- aqueous [AuI2]⁻, linear, singlet: B3LYP-D4/C-PCM with 12 explicit outer waters mean Au–I bond distance 2.628 Å, n_HB donated to outer-shell waters 0.00, number of H-bonds accepted by the solute from the outer waters 6